{"formula": "a-In–Ga–Zn–O with cation ratio In:Ga:Zn = 1:1:4", "case": "O atom (neighbours Zn at 1.88 Å (which has 4 O), Zn at 1.92 Å (4 O), In at 2.27 Å (6 O), Zn at 2.47 Å (4 O); 2.57 Å from the defect) at an O vacancy with one H 2.9 Å away (charge -1; as H on metal; the missing O was bonded to 4 Zn; the metals nearest to the vacant site are Zn at 1.1 Å, Zn at 1.6 Å, Zn at 2.2 Å, Zn at 3.2 Å and Zn at 3.3 Å)", "xc": "HSE06 on r2SCAN geometries", "remark": "such values missed their lab check; a learned potential made the glass; metals trap two of the electrons, and in HSE06 such forms are almost never as stable as charge +1; includes a lasting rearrangement of the glass", "quadrupole coupling C_Q of ¹⁷O [MHz]": -1.09, "field-gradient asymmetry η": 0.47}
{"formula": "sapphire (aluminum oxide)", "case": "Ag interstitial (Ag_i), spin magnetic moments of 0 and 1 μB in charge states +1 and 0, respectively", "xc": "DD-r2SCAN", "remark": "the same atoms are lower as another defect; one charge is never the lowest (negative U); from an extrapolated curve; such values missed their lab check", "relaxation energy (charge 0, from the geometry of charge +1) [eV]": 2.11, "Huang Rhys factor (charge 0, from the geometry of charge +1)": 55}
{"formula": "gas-phase conversion of TaH3F2 to TaH4F via protonolysis by H2 with release of HF", "xc": "collision-limit rate theory on PW6B95-D3(BJ)//ωB97X-D3(BJ)", "remark": "the same calculation in ωB97M-V missed its lab check on rates; no saddle was found, and the real rate may be far lower", "log10 of an upper bound on the rate constant in cm³ molecule⁻¹ s⁻¹ (100 °C, high-pressure limit)": -38.6, "log10 of an upper bound on the rate constant in cm³ molecule⁻¹ s⁻¹ (200 °C, high-pressure limit)": -31.9, "log10 of an upper bound on the rate constant in cm³ molecule⁻¹ s⁻¹ (300 °C, high-pressure limit)": -27.6, "log10 of an upper bound on the rate constant in cm³ molecule⁻¹ s⁻¹ (400 °C, high-pressure limit)": -24.6}
{"formula": "amorphous Ga-Zn oxide (Ga:Zn = 1:1)", "case": "O atom (bonded to 2 Ga and 1 Zn at 1.84 to 1.96 Å), defect-free, quenched sample 3", "xc": "r2SCAN with semicore states", "remark": "such values missed their lab check; a learned potential made the glass", "quadrupole coupling C_Q of ¹⁷O [MHz]": 4.97}
{"formula": "La diffusion in bulk fcc Rh", "xc": "RPBE", "remark": "the same calculation in r2SCAN missed its lab check", "energy of the substitutional La above the most stable state of La there [eV]": 0.00, "energy of the pair of substitutional La and a vacancy on Rh sites above the most stable state of La there [eV]": 0.67}
{"formula": "dissociation of adsorbed SiH2F2 into adsorbed SiH2F and F on Pt(111)", "xc": "rev-vdW-DF2", "remark": "this method missed its lab check; it probably has a faster way to split; only an estimate, as no saddle converged; a reactant or product has no intact minimum", "energy of the transition state relative to the gas-phase reactant [eV]": 0.46}
{"formula": "bare Au(100) following fluorine adsorption, 8.9 × 10¹⁴ cm⁻² F added", "case": "1.34 nm² surface cell", "xc": "r2SCAN+rVV10", "remark": "a rebuilt layer, which a real surface needn't reach", "mean Bader charge (added F bonded to 2 Au) [e]": -0.60, "mean F-Au bond length (added F bonded to 2 Au) [Å]": 2.180}
{"formula": "4H-silicon carbide", "case": "La dopant on a Si site (La_Si), 4H structure, k site of the Si sublattice, defect charge -1", "xc": "r2SCAN + T-matrix", "remark": "not checked against measurements; the defect's scattering is probably a little low; a charged defect's resonance can depend on the cell's size", "lowest resonant phonon-scattering frequency (sharp or broad, from the scattering phase shifts) [THz]": 2.9}
{"formula": "gas-phase dissociative ionization e⁻ + SiCl2(OSiMe3) → SiCl(OSiMe3) + Cl⁺ + 2 e⁻", "xc": "CCSD(T)//ωB97X-D3(BJ)", "remark": "not checked against measurements", "thermochemical threshold energy at 0 K [eV]": 15.63}
{"formula": "unsupported 6-cation-layer HfO2 (110) slab cleaved from the tetragonal P42/nmc phase", "case": "indexed with a = 3.6 Å, b = 3.6 Å, c = 5.2 Å, coverage of 1 NH3 per 26 Å² on each surface", "xc": "HSE06 on r2SCAN+rVV10 geometries", "remark": "not checked against measurements; it may have no barrier to the lower form; the bare film was held to its symmetry; sensitive to the arrangement of H; only metastable", "change in ionisation energy from the bare film (from the bulk band edge, mean of both faces) [eV]": -1.58}
{"formula": "gas-phase protolysis Rh(C2H4)2(acac) + N2H4 → Rh(NH2NH)(C2H4)2 + Hacac", "case": "Hacac: acetylacetone (enol), acac: acetylacetonate", "xc": "PBE0-D3(BJ)//ωB97X-D3(BJ)", "remark": "the same calculation in ωB97M-V missed its lab check on activation energies; a lower saddle may exist", "activation enthalpy at 298 K (from separated reactants, singlet path) [kJ/mol]": 84.2}
{"formula": "near-interfacial O_i defect in an a-HfO2/a-In2O3 stack", "case": "2.9 Å inward from interface 2 in amorphous In2O3, bonded to 1 Hf + 2 In at q = +1 and to 4 In at q = -2", "xc": "r2SCAN", "remark": "one site in one model; one charge is only metastable; the glass itself may hold the carrier; the defect moves or rebonds away from this site; its depth differs with its charge; the same calculation in HSE06 missed its lab check", "transition level above valence band of amorphous In2O3 (0/-1) [eV]": 1.76}
{"formula": "amorphous Ga-Zn oxide (Ga:Zn = 1:5)", "case": "O atom (bonded to 1 Ga and 3 Zn; 3.59 Å from the defect) at interstitial H (charge -1; as a hydroxyl; nearest metals Zn at 2.4 Å, Ga at 2.4 Å, Zn at 2.5 Å, Zn at 2.7 Å and Zn at 2.7 Å)", "xc": "HSE06 on r2SCAN geometries", "remark": "such values missed their lab check; a learned potential made the glass; metals trap two of the electrons, and in HSE06 such forms are almost never as stable as charge +1; includes a lasting rearrangement of the glass", "quadrupole coupling C_Q of ¹⁷O [MHz]": -3.96}
{"formula": "aqueous cleavage of the Ge-Ge bond of GeH3-GeH3 (a cluster model of germanium) by OH⁻ with N(CH3)4⁺", "case": "extra explicit H2O: 3, etchant: 1 mol/L, preassociated, pathway: direct, no adduct", "xc": "LC-ωPBE-D3(BJ)/SMD//B3LYP-D4", "remark": "this method missed its lab check", "Gibbs energy of the reactant complex relative to the separated reactants (25 °C) [kJ/mol]": 20.7, "Gibbs energy of the first transition state relative to the separated reactants (Ge-O forms, Ge-Ge breaks and H transfer, 25 °C) [kJ/mol]": 104.0, "Gibbs energy of the intermediate relative to the separated reactants (with the bond broken and a new group on the center, 25 °C) [kJ/mol]": 86.5, "Gibbs energy of the product complex relative to the separated reactants (25 °C) [kJ/mol]": 27.4}
{"formula": "MgZn3Se4", "sg": "P-43m", "case": "Er on Mg's site, an ordered alloy, in the growth that favours it most, with chemical potentials relative to the elements of -2.82 eV for Er and -1.24 eV for Mg", "xc": "r2SCAN with HSE06 band edges + a hydrogenic model with r2SCAN's band mass", "remark": "the guest's 4f shell is frozen; not checked against measurements", "formation energy with Fermi level at valence band top (charge 0) [eV]": 2.05}
{"formula": "OH-terminated α-cristobalite SiO2(101) with 4.9 single Si-OH groups per nm²", "case": "band of the Si-O stretch of O bonded to Hf and Si (mixed with the Hf-O stretch of O bonded to Hf and Si; one mode per cell) at the reacting site before the step O-HfI3* + H → O-HfI2* + HI (earlier: HfI4 binds at O-H and loses I as HI), cell area 1.6 nm²", "xc": "PBEsol", "remark": "such values missed their lab check in r2SCAN+rVV10", "harmonic wavenumber [cm-1]": 996}
{"formula": "bixbyite indium(III) oxide", "sg": "Ia-3", "case": "N-N pair (N_O–N_O), q = +2, S = 1, approximate C2 symmetry", "xc": "r2SCAN on HSE06 geometries", "net spin on all the In atoms [electrons]": 0.15, "net spin on all the N atoms [electrons]": 1.64, "net spin on all the O atoms [electrons]": 0.21}
{"formula": "amorphous Ga2O3", "case": "O atom (bonded to 3 Ga; 3.90 Å from the defect) at an O vacancy (charge +2; the missing O was bonded to 4 Ga; nearest metals Ga at 2.1 Å, Ga at 2.1 Å, Ga at 2.3 Å, Ga at 2.4 Å and Ga at 3.1 Å)", "xc": "LAK on r2SCAN geometries", "remark": "such values missed their lab check; a learned potential made the glass", "quadrupole coupling C_Q of ¹⁷O [MHz]": 5.47}
{"formula": "germanium", "case": "Al-S pair (Al_Ge–S_Ge), spin magnetic moments of 1 and 0 μB in charge states 0 and -1, respectively", "xc": "DD-r2SCAN", "remark": "it has rearranged away from the named sites", "transition level above valence band (0/-1) [eV]": 0.60, "transition level below conduction band (0/-1) [eV]": 0.10}
{"formula": "gaseous AlCp", "case": "name: (cyclopentadienyl)aluminium", "xc": "G0W0@ωB97X-D3(BJ)//ωB97X-D3(BJ)", "binding energy of occupied level 1 (counted from the highest, with levels of like energy grouped) [eV]": 8.1}
{"formula": "β-Si3N4(0001) passivated by 6.0 NH2 and 6.0 NH per nm²", "case": "etch step (*N)2(*NH)SiF + HF(g) + NH3(g) → (*N)(*NH)SiF2 + *NH + NH3(g) (HF breaking the Si-N back bond (to *N), with NH3 as the proton's relay), 1.50 nm² surface cell", "xc": "rev-vdW-DF2//r2SCAN+rVV10", "remark": "r2SCAN+rVV10 missed its lab check on barriers; a higher saddle may lie on the way; the saddle covers only a later part of the step", "activation barrier (from the adsorbed state) [eV]": 1.29, "transition-state energy (relative to the separated reactants) [eV]": 0.12}
{"formula": "a-In–Ga–Zn–O with cation ratio In:Ga:Zn = 1:3:6", "case": "O atom (bonded to 2 Ga and 2 Zn; 3.25 Å from the defect) at an O vacancy (charge +2; the missing O was bonded to 4 Zn; nearest metals Zn at 2.1 Å, Zn at 2.6 Å, Zn at 2.8 Å, Zn at 2.9 Å and Ga at 3.5 Å)", "xc": "r2SCAN", "remark": "such values missed their lab check; a learned potential made the glass", "quadrupole coupling C_Q of ¹⁷O [MHz]": 3.25, "field-gradient asymmetry η": 0.71}
{"formula": "amorphous LaAlO3 network", "case": "reaction Al-O + HCl → Al-Cl + H-O of one molecule with one Al-O bond, for one 1.74 Å Al–O bond chosen for a low-energy transition state, attacked Al bonded to 4 O, leaving O bonded to 2 Al and 1 La at 114° and 139° to that bond", "xc": "r2SCAN+rVV10", "remark": "this method missed its lab check on reaction energies; a learned potential made the glass; other bonds change too; the search is unsure in glasses with a metal; the molecule falls apart with no barrier; the attacked bond doesn't fully break", "reaction energy (from the free gas and the empty glass, negative if favourable) [eV]": -0.80}
{"formula": "aqueous cleavage of the Ge-O bond of Ge(GeH3)2(OH)-OGeH3 (a cluster model of germanium's native oxide) by HF with H3O⁺", "case": "extra explicit H2O: 3, etchant: 1 mol/L, preassociated, pathway: direct, no adduct", "xc": "PBE0-D3(BJ)/SMD//B3LYP-D4", "remark": "this method missed its lab check; the change with temperature is unreliable; a lower path may exist", "log10 of the Eyring rate per bond in s⁻¹ (80 °C, 1 mol/L of preassociated etchant)": 7.9}